1. low-density non-crystalline InGaZnO4 (mass density 4.75 g/cm³), Ga atom (bonded to 4 O at 1.80 to 1.95 Å), defect-free, melt-quenched sample 4: r2SCAN with semicore states (remark: such values missed their lab check; a learned potential made the glass) C_Q(⁷¹Ga) -24.9 MHz